ordered Sn0.25Ge0.75Te [Pm, no. 6], neutral interstitial hydrogen atom, supercell of 32 atoms / DFT-HSE06 / calculated ε(lowest unoccupied) − ε(highest occupied): 0.000 eV
Cd3In2O6 [R3m, no. 160], substitutional phosphorus impurity at the oxygen site (site 3 of 6), 16.7% P doping / r²SCAN+D3(BJ) / calculated ε(lowest unoccupied) − ε(highest occupied): 0.000 eV
Cd4ZnS4Te [Cm, no. 8] / AK13 / calculated ε(lowest unoccupied) − ε(highest occupied): 1.179 eV
delafossite AgInO2, substitutional aluminum impurity at the silver site, 1 out of 16 / DFT-HSE06 (remark: doubtful) / calculated ε(lowest unoccupied) − ε(highest occupied): 0.220 eV
ordered Sn0.1875Ge0.4375Si0.375 [R3m, no. 160], neutral silicon-on-germanium antisite (site 4 of 7), supercell of 48 atoms / DFT-HSE06 / calculated ε(lowest unoccupied) − ε(highest occupied): 0.100 eV
RbKTeF6 [P3, no. 143], neutral interstitial copper atom, supercell of 27 atoms / DD-r²SCANH / calculated ε(lowest unoccupied) − ε(highest occupied): 6.145 eV / total spin moment per cell: 1 μB / max. atomic spin moment ms: 0.745 μB
ordered In0.25Ga0.75S [R3m, no. 160], neutral indium-on-sulfur antisite (site 2 of 4), supercell of 32 atoms / HSE06+D3(BJ) / calculated ε(lowest unoccupied) − ε(highest occupied): 0.000 eV
ramsdellite TiO2 [Pnma, no. 62], substitutional antimony impurity at the titanium site, 25% Sb doping / GFN1-xTB (tight binding) / calculated ε(lowest unoccupied) − ε(highest occupied): 0.000 eV
stannite Cu2CdSnS4, substitutional bismuth impurity at the cadmium site, 1 out of 4 / DFT-PBEsol / calculated ε(lowest unoccupied) − ε(highest occupied): 0.000 eV
InGa3P3As [R3m, no. 160], substitutional silicon impurity at the arsenic site, 1 out of 4 / rev-vdW-DF2 (remark: doubtful: the moment doesn't fit the electron count, so bands are partly filled on this k-mesh) / calculated ε(lowest unoccupied) − ε(highest occupied): 0.000 eV
Y2ZnMnO6 [C2/m, no. 12], substitutional antimony impurity at the manganese site, 1 out of 4 / r²SCAN-L / calculated ε(lowest unoccupied) − ε(highest occupied): 0.531 eV
scheelite-type HfGeO4, substitutional palladium impurity at the hafnium site, 1 out of 8 / GW (G0W0 from r²SCAN) / calculated ε(lowest unoccupied) − ε(highest occupied): 2.791 eV
C40 MoSi2, substitutional tin impurity at the silicon site, 2.78% Sn doping / LMBJ / calculated ε(lowest unoccupied) − ε(highest occupied): 0.069 eV
Pb3SSeTe [Imm2] / DFT-PBEsol / calculated ε(lowest unoccupied) − ε(highest occupied): 0.153 eV / calculated largest spacing between adjacent energy levels near the Fermi level: 0.276 eV
Y4ZnSe3 [Pm-3m, no. 221], neutral zinc vacancy, supercell of 32 atoms / DFT-r2SCAN / calculated ε(lowest unoccupied) − ε(highest occupied): 0.000 eV
In2GaBP4 [Pm, no. 6], neutral indium vacancy (site 2 of 2), supercell of 32 atoms / DFT-PBEsol / calculated ε(lowest unoccupied) − ε(highest occupied): 0.000 eV
Pb2SnSeTe2 [P3m1], neutral Se-on-Sn antisite, 24-atom cell / rSCAN / calculated ε(lowest unoccupied) − ε(highest occupied): 0.037 eV
Sr2Ta2O7 [C2/m, no. 12], substitutional nitrogen impurity at the oxygen site (3-fold site), 1 out of 21 / HISS / calculated ε(lowest unoccupied) − ε(highest occupied): 3.362 eV / total spin moment per cell: 1 μB / max. atomic spin moment ms: 0.686 μB
wurtzite-stannite Cu2CdSiSe4, substitutional mercury impurity at the cadmium site, 1 out of 4 / DFT (LDA) / calculated ε(lowest unoccupied) − ε(highest occupied): 0.135 eV
V5S8 [C2/m, no. 12], substitutional boron impurity at the sulfur site (site 2 of 3), 1 out of 16 / DFT (LDA) (remark: doubtful: the moment doesn't fit the electron count, so bands are partly filled on this k-mesh) / calculated ε(lowest unoccupied) − ε(highest occupied): 0.000 eV
stannite-type Cu2CdSnTe4, substitutional chromium impurity at the copper site, 1 out of 8 / DFT-r2SCAN (remark: doubtful: the moment doesn't fit the electron count, so bands are partly filled on this k-mesh) / calculated ε(lowest unoccupied) − ε(highest occupied): 0.000 eV
Pb6CdSnS8 [P2/m, no. 10], neutral sulfur vacancy (next to 2 Cd and 4 Pb), supercell of 32 atoms / DFT-PBEsol / calculated ε(lowest unoccupied) − ε(highest occupied): 0.000 eV
InSb [P3m1, no. 156], substitutional tin impurity at the antimony site, 1 out of 18 / DFT-PBEsol / calculated ε(lowest unoccupied) − ε(highest occupied): 0.000 eV
FrAu2As [P21/m, no. 11], substitutional tin impurity at the arsenic site, 1 out of 8 / DFT-r2SCAN / calculated ε(lowest unoccupied) − ε(highest occupied): 0.000 eV
stannite-type Cu2HgSnTe4, substitutional nickel impurity at the tin site, 1 out of 4 / DFT-PBEsol (remark: doubtful: the moment doesn't fit the electron count, so bands are partly filled on this k-mesh) / calculated ε(lowest unoccupied) − ε(highest occupied): 0.000 eV
InSiTe3 [P-31m, no. 162], substitutional bismuth impurity at the silicon site, 25% Bi doping / DFT (LDA) (remark: doubtful: the moment doesn't fit the electron count, so bands are partly filled on this k-mesh) / calculated ε(lowest unoccupied) − ε(highest occupied): 0.000 eV
Ge4Si3C3 [Cm, no. 8], neutral germanium vacancy (next to 1 C), supercell of 30 atoms / DFT-r2SCAN (remark: doubtful: the moment doesn't fit the electron count, so bands are partly filled on this k-mesh) / calculated ε(lowest unoccupied) − ε(highest occupied): 0.000 eV
Ca2NH [R-3m, no. 166], neutral hydrogen vacancy, supercell of 28 atoms / TM / calculated ε(lowest unoccupied) − ε(highest occupied): 0.528 eV
ordered Hg0.5Zn0.5Se [P3m1, no. 156], substitutional gallium impurity at the zinc site (site 4 of 4), 1 out of 12 / DFT-HSE06 / calculated ε(lowest unoccupied) − ε(highest occupied): 0.000 eV
Pt5S4Se6 [P-3m1] / r²SCAN+D3(BJ) / calculated ε(lowest unoccupied) − ε(highest occupied): 0.192 eV
HgZnSeTe [P3m1, no. 156], neutral tellurium self-interstitial, supercell of 32 atoms / DFT-r2SCAN / calculated ε(lowest unoccupied) − ε(highest occupied): 0.000 eV
CaYSe2F [P4/nmm, no. 129], neutral selenium vacancy (next to 1 Y), supercell of 30 atoms / DFT (LDA) / calculated ε(lowest unoccupied) − ε(highest occupied): 0.000 eV